First-principles data

1. Sr2AuAl7 (space group P4mm): r²SCAN mean Bader charge (Sr) 1.34 e, mean Bader charge (Au) -2.82 e, mean Bader charge (Al) 0.02 e